Calculations on a pair made of a Ge-for-Si substitution and a S-for-C substitution in 4H-carborundum (at h-C and h-Si lattice sites, total magnetization 0 μB for q = +2 and 1 μB for q = +1) with HSE06 (remark: the pair isn't bound at some charges; from an extrapolated curve; such barriers missed their lab check, and real ones can be far lower) yield a classical electron capture barrier at charge +2 from the configuration coordinate diagram of 0.12 eV.